1. Ru(0001) with a (2×2) overlayer of 0.25 ML O in hcp hollow sites, reaction Ru(EtCp)2 → C14H17Ru* + H* (by C-H scission, on the surface's metal atoms; Ru(EtCp)2 = bis(ethylcyclopentadienyl)ruthenium), slab cell with a surface area of 1.01 nm²: r²SCAN+rVV10 (remark: not checked against measurements) reaction energy from the separated reactants to the adsorbed products, with the surface annealed -1.49 eV
2. surface reaction Mo((CH3)3CN)2(ads) → Mo((CH3)3CN)(ads) + (CH3)3CN(ads) on Mo(111): rev-vdW-DF2 (remark: this method puts whole depositions too far uphill) reaction energy with each species adsorbed separately 0.70 eV